DFT results

## Ti at the Ir(111)/α-quartz SiO<sub>2</sub>(0001) coincidence interface with O-terminated SiO<sub>2</sub>, one solute atom per 0.83 nm², with SiO<sub>2</sub> strained -0.4% and -0.4% to fit a 13:4 surface-cell match at 13.9° rotation
DFT-PBEsol results
remark: the same calculation in r2SCAN missed its lab check; an idealized interface, with no sites tried inside the SiO2; the partner has distorted; the fracture surfaces are metastable; the bare oxygen-rich face may have a lower form
effect of solute on work of separation, per solute atom, Rice-Wang (positive = cohesion-enhancing, negative = embrittling), Ir-side fracture surface carrying the solute: 1.99 eV

## polar orthorhombic (Pca21) HfO<sub>2</sub> with N on 6.25% of the anion sites and compensating vacancies on 3.12% of the O sites, stress-free Hf<sub>32</sub>O<sub>58</sub>N<sub>4</sub> supercell, uniform polarization switching through the Pbcm phase, oxygen passing through the cation planes
DFT (r2SCAN) results
remark: the same calculation in r2SCAN+rVV10 missed its lab check; real films switch at far lower fields
intrinsic coercive field from the maximum slope of the switching path, forward: 23.3 MV/cm
backward-switching intrinsic E<sub>c</sub>, from the steepest gradient of the energy–polarization path: 20.8 MV/cm